- GaN (gallium nitride), Be_Ga–F_i complex, charge -1, spin 1/2, about Cs symmetry, nucleus: Ga with 4 N at 1.92 to 1.96 Å, 1.92 Å from the atom with the most spin, mean of 2 alike: PBEsol on HSE06 geometries (remark: the isotropic part lacks core polarization) isotropic ⁶⁹Ga hyperfine coupling a -40.1 MHz, axial ⁶⁹Ga hyperfine coupling b (A∥ = a + 2b) 0.90 MHz
- monoclinic gallium(III) oxide, Be_Ga–S_O complex, charge 0, spin 1/2, on the Ga site with 4 O at a mean 1.84 Å and the O site with 3 Ga at a mean 1.91 Å, about Cs symmetry, nucleus: Ga with 5 O at 1.93 to 2.11 Å and 1 S at 2.32 Å, 2.32 Å from the atom with the most spin, mean of 2 alike: DD-PBE0 on HSE06 geometries (remark: this charge is never the stable one; the isotropic part lacks core polarization) isotropic ⁶⁹Ga hyperfine coupling a -50.8 MHz, axial ⁶⁹Ga hyperfine coupling b (A∥ = a + 2b) -0.84 MHz
- GaAs (gallium arsenide), Ga_As–S_As complex, charge +1, spin 1, about Cs symmetry, nucleus: Ga with 1 Ga at 2.39 Å, 2 As at 2.47 Å and 1 S at 2.50 Å, 2.39 Å from the atom with the most spin: r2SCAN on HSE06 geometries (remark: the ground state is unsure; the isotropic part lacks core polarization; in a test radical the isotropic part was over 25% off the all-electron value) isotropic ⁶⁹Ga hyperfine coupling a -56.1 MHz, axial ⁶⁹Ga hyperfine coupling b (A∥ = a + 2b) 2.05 MHz